Calculations on hafnium impurity at the CSL Σ3 (112)[1-10] symmetric tilt boundary in face-centred cubic copper (Cu substitutional site, 3.2 Å off the boundary plane, 1 solute/0.63 nm²) with r²SCAN (remark: this method missed its lab check) yield an E_seg vs. substitutional solute in bulk Cu (E_seg < 0: segregation favored) of -0.39 eV.